Calculated properties

sapphire (alumina), Hg atom occupying an Al lattice site (Hg$_\text{Al}$), total magnetic moment 1 μB for q = 0 and 0 μB for q = -1 | DD-r²SCAN (remark: such values missed their lab check) | Franck–Condon shift d$_{FC}$ in charge state 0, from the geometry of charge state -1 1.22 eV | Huang–Rhys factor S for relaxation in charge state 0 from the geometry of charge state -1 41 | effective phonon energy ħΩ in charge state 0, along the 0/-1 configuration coordinate 22 meV | Franck–Condon shift d$_{FC}$ in charge state -1, from the geometry of charge state 0 1.38 eV | Huang–Rhys factor S for relaxation in charge state -1 from the geometry of charge state 0 51 | effective phonon energy ħΩ in charge state -1, along the 0/-1 configuration coordinate 21 meV
bixbyite indium oxide, Ag atom occupying an In lattice site (Ag$_\text{In}$), In site surrounded by 6 O atoms averaging 2.18 Å away, m$_{tot}$(q = +2) = 0 μB, m$_{tot}$(q = +1) = 1 μB | r²SCAN (remark: such values missed their lab check) | Franck–Condon shift d$_{FC}$ in charge state +2, from the geometry of charge state +1 0.60 eV | Huang–Rhys factor S for relaxation in charge state +2 from the geometry of charge state +1 13 | effective phonon energy ħΩ in charge state +2, along the +2/+1 configuration coordinate 38 meV | Franck–Condon shift d$_{FC}$ in charge state +1, from the geometry of charge state +2 0.76 eV | Huang–Rhys factor S for relaxation in charge state +1 from the geometry of charge state +2 18 | effective phonon energy ħΩ in charge state +1, along the +2/+1 configuration coordinate 35 meV
wurtzite GaN (P63mc), Fe on Ga's site next to interstitial F, net spin 4 μB at charge 0 and 5 μB at charge -1 | r²SCAN (remark: the same atoms are lower as another defect; such values missed their lab check) | Franck–Condon shift d$_{FC}$ in charge state 0, from the geometry of charge state -1 0.57 eV | Huang–Rhys factor S for relaxation in charge state 0 from the geometry of charge state -1 9.8 | effective phonon energy ħΩ in charge state 0, along the 0/-1 configuration coordinate 52 meV | Franck–Condon shift d$_{FC}$ in charge state -1, from the geometry of charge state 0 0.64 eV | Huang–Rhys factor S for relaxation in charge state -1 from the geometry of charge state 0 12 | effective phonon energy ħΩ in charge state -1, along the 0/-1 configuration coordinate 50 meV
rutile tin dioxide, N atom occupying an O lattice site (N$_\text{O}$), total magnetic moment 2 μB for q = +1 and 1 μB for q = 0 | HISS (remark: one charge is never the lowest (negative U); such values missed their lab check) | Franck–Condon shift d$_{FC}$ in charge state +1, from the geometry of charge state 0 1.18 eV | Huang–Rhys factor S for relaxation in charge state +1 from the geometry of charge state 0 39 | effective phonon energy ħΩ in charge state +1, along the +1/0 configuration coordinate 26 meV | Franck–Condon shift d$_{FC}$ in charge state 0, from the geometry of charge state +1 1.63 eV | Huang–Rhys factor S for relaxation in charge state 0 from the geometry of charge state +1 41 | effective phonon energy ħΩ in charge state 0, along the +1/0 configuration coordinate 36 meV
α-quartz silica, complex of the O self-interstitial and a P atom occupying a Si lattice site (O$_\text{i}$–P$_\text{Si}$), net magnetization 1 μB (q = 0), 0 μB (q = -1), metastable geometry for q = -1 | HSE (remark: such values missed their lab check) | Franck–Condon shift d$_{FC}$ in charge state 0, from the geometry of charge state -1 1.59 eV | Huang–Rhys factor S for relaxation in charge state 0 from the geometry of charge state -1 40 | effective phonon energy ħΩ in charge state 0, along the 0/-1 configuration coordinate 34 meV | Franck–Condon shift d$_{FC}$ in charge state -1, from the geometry of charge state 0 1.70 eV | Huang–Rhys factor S for relaxation in charge state -1 from the geometry of charge state 0 41 | effective phonon energy ħΩ in charge state -1, along the 0/-1 configuration coordinate 36 meV
monoclinic hafnium oxide, complex of an O vacancy and a Si atom occupying a Hf lattice site (V$_\text{O}$–Si$_\text{Hf}$), O site surrounded by 3 Hf atoms averaging 2.08 Å away, m$_{tot}$(q = 0) = 0 μB, m$_{tot}$(q = -1) = 1 μB | HISS (remark: such values missed their lab check) | Franck–Condon shift d$_{FC}$ in charge state 0, from the geometry of charge state -1 1.29 eV | Franck–Condon shift d$_{FC}$ in charge state -1, from the geometry of charge state 0 1.67 eV
diamond cubic silicon, substitutional In dopant (In$_\text{Si}$), total magnetic moment 1 μB for q = 0 and 0 μB for q = -1 | HSE (remark: depends on the cell's size; from an extrapolated curve; such values missed their lab check) | Franck–Condon shift d$_{FC}$ in charge state 0, from the geometry of charge state -1 0.03 eV | Huang–Rhys factor S for relaxation in charge state 0 from the geometry of charge state -1 1.4
anatase (titanium dioxide), N atom occupying an O lattice site (N$_\text{O}$), total magnetic moment 1 μB for q = 0 and 0 μB for q = -1 | r²SCAN (remark: one charge is never the lowest (negative U); such values missed their lab check) | Franck–Condon shift d$_{FC}$ in charge state 0, from the geometry of charge state -1 0.93 eV | Huang–Rhys factor S for relaxation in charge state 0 from the geometry of charge state -1 17 | effective phonon energy ħΩ in charge state 0, along the 0/-1 configuration coordinate 47 meV | Franck–Condon shift d$_{FC}$ in charge state -1, from the geometry of charge state 0 1.03 eV | Huang–Rhys factor S for relaxation in charge state -1 from the geometry of charge state 0 17 | effective phonon energy ħΩ in charge state -1, along the 0/-1 configuration coordinate 53 meV